[optB88-vdW//rev-vdW-DF2] Ru(PF₃)₅(ads) → Ru(PF₃)₄(ads) + PF₃(ads) on N-covered Ru(0001), initial N coverage 3.8 atoms nm⁻², in-plane cell area 1.59 nm² (remark: the same calculation in rev-vdW-DF2 missed its lab check on clean surfaces' barriers; the barrier may be too high, as the path starts above the reactants' lowest state; the clean surface's cell may differ in width; the clean surface's value is doubtful; further bonds break past the saddle): transition-state energy relative to that on the clean surface, both referenced to the gas phase = 0.52 eV
[r2SCAN+rVV10] N dangling bond with three Ga back bonds close to the interface of Al₂SiO₅ on (0001) GaN, 1.1 Å into the GaN from interface 2, the N face, (000-1), of GaN against Al2SiO5, total charge 0, reaction: N• + H2 → N-H + H (remark: one path at one site in one model; the released atom ends up bonded, not free; not checked against measurements): energy change from the isolated neutral dangling bond and gaseous H₂ to the final state = -0.17 eV, ΔE(∞), reactants and products each at infinite separation = -0.17 eV
[r2SCAN+rVV10] Ge(100)-2×1 saturated with one OH and one H per dimer (OH groups aligned on one side of the row), band of the O-H stretch of weakly hydrogen-bonded OH bonded to Ge (2 modes per cell) at the reacting site after the step O-H* + SiMe3(NMe2) → O-SiMe3* + HNMe2, in-plane cell area of 1.3 nm² (remark: the product may have lower forms; rough for a hydrogen-bonded group): anharmonic frequency (Morse estimate) = 3472 1/cm
[optB88-vdW//rev-vdW-DF2] atomic Al adsorbed on Al-terminated RuAl(100) (remark: the same calculation in rev-vdW-DF2 missed its lab check): formation energy relative to Al(s) = 0.68 eV
[ωB97M-V//ωB97X-D3(BJ)] gaseous RuMe⁺, quintet, cation of: methylruthenium (remark: the singlet is spin-contaminated, so the true gap may differ much; a ground state's spin is unsure): electronic energy of the S = 0 state relative to the S = 2 state = 0.44 eV
[PBE0-D3(BJ)] gaseous GeBr2: d(Ge-Br), centre to ligand = 2.337 Å, IAO net atomic charge on the central germanium atom = 0.48 e, q(Ge) of the central atom from Bader analysis = 0.99 e
[optB88-vdW//rev-vdW-DF2] reaction Al(CH3CH(CH2)CH3)3Cl* + Ti(N(CH3)2)2Cl* → Ti(CH3CH(CH2)CH3)(N(CH3)2)2Cl* + Al(CH3CH(CH2)CH3)2Cl* on Al-terminated γ-TiAl(110) (remark: this method puts whole depositions too far uphill): reaction energy for separately adsorbed reactants and products = 0.16 eV
[r2SCAN+rVV10] single Pd atom on unsupported 1H-phase MoSe₂ monolayer with one substitutional O at an upper-face Se site, deposited from above, final relaxed position (remark: this method missed its lab check): height relative to the layer mid-plane (negative below) = 2.82 Å